DFT (r2SCAN) run on trigonal Ge2 O9 Sr3 Ti1 (space group P-3m1) (remark: without LO-TO splitting) finished: highest Γ-point phonon frequency = 823 1/cm
DFT (r2SCAN) run on hexagonal TaSi2 (remark: without LO-TO splitting) finished: highest Γ-point phonon frequency = 412 1/cm
DFT (r2SCAN) run on Ba2H3I (space group P-3m1) (remark: without LO-TO splitting) finished: highest Γ-point phonon frequency = 867 1/cm
DFT (r2SCAN) run on rhombohedral Bi1 Nb3 O24 P6 (space group R3) (remark: without LO-TO splitting) finished: highest Γ-point phonon frequency = 1249 1/cm
r2SCAN+rVV10 run on orthorhombic Al1 Ba2 La1 S5 (space group Cmc21) (remark: without LO-TO splitting) finished: highest Γ-point phonon frequency = 499 1/cm
DFT (r2SCAN) run on tetragonal Al1 Cu2 Ga1 S4 (space group I-4) (remark: without LO-TO splitting) finished: highest Γ-point phonon frequency = 437 1/cm
r2SCAN+U+rVV10 run on monoclinic FeC6O4Cl2·3H2O (space group C2/c) (remark: without LO-TO splitting) finished: highest Γ-point phonon frequency = 3662 1/cm
DFT (r2SCAN) run on TeO3 (space group Pnna) (remark: without LO-TO splitting) finished: highest Γ-point phonon frequency = 839 1/cm
DFT (r2SCAN) run on MoRu3 (space group P-6m2) (remark: without LO-TO splitting) finished: highest Γ-point phonon frequency = 227 1/cm
r2SCAN+rVV10 run on BaGaAlTe4 (space group P4/nbm) (remark: without LO-TO splitting) finished: highest Γ-point phonon frequency = 333 1/cm
DFT (r2SCAN) run on orthorhombic Ca1 Ge1 O4 Zn1 (space group Cmcm) (remark: without LO-TO splitting) finished: highest Γ-point phonon frequency = 774 1/cm
r2SCAN+U run on monoclinic Cu1 Fe2 O14 P4 (space group P21/c) (remark: without LO-TO splitting) finished: highest Γ-point phonon frequency = 1301 1/cm
DFT (r2SCAN) run on cubic Cs3 F6 Tb1 (space group Fm-3m) (remark: has imaginary modes; without LO-TO splitting) finished: highest Γ-point phonon frequency = 500 1/cm
r2SCAN+rVV10 run on tetragonal C2H12N6O8S2Zn (space group I-42d) (remark: has imaginary modes; without LO-TO splitting) finished: highest Γ-point phonon frequency = 3655 1/cm
DFT (r2SCAN) run on hexagonal La1 Pd5 (space group P6/mmm) (remark: without LO-TO splitting) finished: highest Γ-point phonon frequency = 263 1/cm
r2SCAN+U run on CaZnVF6 (space group P-31c) (remark: without LO-TO splitting) finished: highest Γ-point phonon frequency = 489 1/cm
DFT (r2SCAN) run on Sr4Mg6F19 (space group I23) (remark: without LO-TO splitting) finished: highest Γ-point phonon frequency = 513 1/cm
DFT (r2SCAN) run on CsH2PO2 (space group Pnma) (remark: without LO-TO splitting) finished: highest Γ-point phonon frequency = 2326 1/cm
DFT (r2SCAN) run on monoclinic Al1 Cu2 Ga1 S2 Se2 (space group C2) (remark: without LO-TO splitting) finished: highest Γ-point phonon frequency = 417 1/cm
r2SCAN+U run on cubic Bi12 Co1 O20 (space group I23) (remark: without LO-TO splitting) finished: highest Γ-point phonon frequency = 647 1/cm
DFT (r2SCAN) run on monoclinic Ba1 Cl2 Cu2 O6 Te2 (space group P21) (remark: without LO-TO splitting) finished: highest Γ-point phonon frequency = 743 1/cm
DFT (r2SCAN) run on Zr3SnO8 (space group I-42m) (remark: without LO-TO splitting) finished: highest Γ-point phonon frequency = 717 1/cm
DFT (r2SCAN) run on triclinic H1 K1 O8 P2 Zn2 (space group P-1) (remark: without LO-TO splitting) finished: highest Γ-point phonon frequency = 3050 1/cm
DFT (r2SCAN) run on Heusler Ru2MnSi (remark: without LO-TO splitting) finished: highest Γ-point phonon frequency = 310 1/cm
DFT (r2SCAN) run on Pt3Ge (space group I4/mcm) (remark: has imaginary modes; without LO-TO splitting) finished: highest Γ-point phonon frequency = 245 1/cm
DFT (r2SCAN) run on hexagonal Cu6 Ge1 Mo1 S8 (space group P63mc) (remark: without LO-TO splitting) finished: highest Γ-point phonon frequency = 443 1/cm
DFT (r2SCAN) run on tetragonal Ba3 O5 Si1 (space group I4/mcm) (remark: without LO-TO splitting) finished: highest Γ-point phonon frequency = 898 1/cm
DFT (r2SCAN) run on trigonal Ba1 Ca2 O3 (space group P-3m1) (remark: without LO-TO splitting) finished: highest Γ-point phonon frequency = 490 1/cm
r2SCAN+U run on rhombohedral Ba6 Mn5 O15 (space group R32) (remark: without LO-TO splitting) finished: highest Γ-point phonon frequency = 673 1/cm
DFT (r2SCAN) run on tetragonal Al1 La1 O3 (space group I4/mcm) (remark: has imaginary modes; without LO-TO splitting) finished: highest Γ-point phonon frequency = 769 1/cm
DFT (r2SCAN) run on TcP3 (space group Pnma) (remark: without LO-TO splitting) finished: highest Γ-point phonon frequency = 548 1/cm
r2SCAN+U run on monoclinic Fe1 Na3 O3 (space group P21/c) (remark: without LO-TO splitting) finished: highest Γ-point phonon frequency = 709 1/cm